First-principles data

| Compound | Symmetry | Case | experiment | Functional | Remark | Result |
|---|---|---|---|---|---|---|
| PbCN2 | Pnma | sheet, 1 layer | - | MS1 | - | CBM depth below vacuum 2.14 eV |
| BaPtZn3 (100) surface | I4mm, tetragonal | 8.8 Å thick film | - | DFT-PBEsol | - | ⟨dNN⟩ 2.653 Å; film thickness t from the outermost nuclear positions 7.557 Å; shortest interatomic distance 2.492 Å |
| AgInBi (001) surface | Immm, orthorhombic | 17.6 Å thick film | - | HISS | - | calculated band gap 0.00 eV |
| TaTi4C5 | I4/m, tetragonal | fluorine on the carbon site (next to 2 Ta and 4 Ti), 1 in every 15 substituted | - | DFT-r2SCAN | - | substitution energy -2.66 eV |
| Ni2ZnAl2 | P4/mbm, tetragonal | - | - | DFT (LDA) | doubtful: it includes the strain energy of another functional's geometry | ΔEf -0.48 eV/atom |
| Sb6S4Te5 | - | neutral antimony vacancy defect (site 5 of 6) in a sheet, vs. pure elements, 30 atoms/cell | - | rev-vdW-DF2 | doubtful: it includes the strain energy of another functional's geometry | ΔEf 1.56 eV |
| BeHg5Te6 (010) surface | Cm, monoclinic | 20.2 Å thick film | - | DFT-PBEsol | - | VBM depth below vacuum 4.85 eV |
| Na2H6PtO6 | P-3, trigonal | - | - | HSE06+D3(BJ) | - | calculated largest energy gap near the Fermi level 4.475 eV; calculated HOMO-LUMO energy gap ΔEHL 4.475 eV |
| FeCo8 | I4/mmm, tetragonal | - | - | DFT-r2SCAN | - | calculated band gap 0.00 eV |
| K2NaH3Cl6 | C2/m, monoclinic | - | - | TM | doubtful: it includes the strain energy of another functional's geometry | ΔEf -1.23 eV/atom |
| rhombohedral chromium(III) chloride | - | 2D slab, 2L | - | r²SCAN+rVV10 | - | VBM depth below vacuum 7.38 eV |
| CdHgSeTe | P1, triclinic | chlorine on the tellurium site (site 2 of 3), 1 in every 9 substituted | - | r²SCAN+D3(BJ)-ATM | - | calculated HOMO-LUMO energy gap ΔEHL 0.000 eV |
| ZrI4 | C2/c | neutral I vacancy (site 3 of 4), 40-atom cell | - | HSE06+D3(BJ) | - | calculated largest energy gap near the Fermi level 1.408 eV; calculated HOMO-LUMO energy gap ΔEHL 1.016 eV; net spin magnetic moment per cell 1 μB; max. atomic spin moment ms 0.353 μB |
| AuAl | Pnma, orthorhombic | - | AuAl (phase not stated): band gap = 0 eV (metallic, no gap) | r²SCAN+SOC | - | calculated band gap 0.00 eV |
| Mg3IrCu2 | P-3m1, trigonal | neutral iridium vacancy defect, 48 atoms per supercell | - | DFT-r2SCAN | doubtful: the result may have an error that comes from the set-up or the analysis | average outward displacement of the defect's nearest neighbors 0.037 Å |
| In2S3 (indium sulfide) | Pbam, orthorhombic | phosphorus on the sulfur site (site 2 of 3), 1 in every 24 substituted | - | MACE-MPA-0+D3(BJ) (machine-learned potential) | - | substitution energy 1.61 eV |
| HgBiAs | P3m1, trigonal | - | - | DFT-PBEsol | - | calculated band gap 0.00 eV |
| TbRh2Ge2 (100) surface | I4/mmm, tetragonal | 6.1 Å thick film | - | DFT-PBEsol | - | work function Φ 4.13 eV |
| LaPt2Zn2 | P4/mmm, tetragonal | neutral zinc self-interstitial, vs. pure elements, 30 atoms/cell | - | r²SCAN+SOC | doubtful: it includes the strain energy of another functional's geometry | ΔEf 1.10 eV |
| Cd4Zn2SeS3Te2 | Cm, monoclinic | - | - | DFT-PBEsol | - | mixing energy relative to Cd2ZnS2Te and Cd2ZnSe2Te in the P3m1 structure 8.683 meV per atom |
| MgPb2S2Se (11-20) surface | P3m1, trigonal | 8.1 Å thick film | - | DFT-HSE06 | - | VBM depth below vacuum 5.39 eV |
| CoPdAs6 | C2/m, monoclinic | neutral palladium vacancy defect, 32 atoms per supercell | - | DFT-r2SCAN | - | average outward displacement of the defect's nearest neighbors -0.112 Å; largest displacement magnitude among host-lattice atoms 0.179 Å |
| PdNi7 | P4/mmm, tetragonal | - | - | DFT (LDA) | - | density of states within about 0.4 eV of the Fermi energy 1.567 states/eV per atom; spin polarisation near the Fermi level -59.12 %; max. atomic spin moment ms 0.682 μB |
| InGaPAs (010) surface | Pmm2, orthorhombic | 14.2 Å thick film | - | DFT-HSE06 | - | CBM depth below vacuum 4.11 eV |
| SrAuAs | P-6m2, hexagonal | copper on the gold site (site 2 of 2), 1 in every 12 substituted | - | DFT-HSE06 | - | density of states within about 0.4 eV of the Fermi energy 0.077 states/eV per atom |
| B2 RuAl | Pm-3m | Cu substituting for Al, 1 in 16 | - | HSEsol | - | density of states within about 0.4 eV of the Fermi energy 0.605 states/eV per atom |
| Ca2CuGe2 (010) surface | C2/m, monoclinic | 8.6 Å thick film | - | SOGGA | - | density of states within about 0.2 eV of the Fermi energy 0.457 states/eV per atom |
| ordered Ba0.5Ca0.5O (010) surface | Pnma, orthorhombic | 5.5 Å thick film | - | DFT-HSE06 | - | E_surf 0.85 J/m^2 |
| Zr6Ru2PtSi6 | Immm, orthorhombic | - | - | vdW-DF2 | doubtful: it includes the strain energy of another functional's geometry | mixing energy relative to Zr2RuSi2 and Zr2PtSi2 in the Immm structure 5.237 meV per atom |
| MgBeSn2As4 | I-4 | - | - | DFT-r2SCAN | - | C33 96.59 GPa; C44 43.29 GPa; νH 0.267; longitudinal sound speed in the polycrystalline material 4.692 km/s; polycrystalline transverse sound velocity 2.646 km/s; θD from elastic constants 300.4 K |
| TaGaOCl4 | C2, monoclinic | 2D slab, 3L | - | DFT-PBEsol | - | conduction-band effective mass 0.66 m0 |
| Al5BN3As3 | P3m1, trigonal | neutral aluminum vacancy defect (site 5 of 5), vs. pure elements, 48 atoms/cell | - | DFT (LDA) | doubtful: it includes the strain energy of another functional's geometry | ΔEf 0.22 eV |